Computed values

1. Rh4PtZn2Ga [#123]: DFT-r2SCAN Re(ε) at 633 nm -6.2, imaginary part of the dielectric constant at a wavelength of 633 nm 27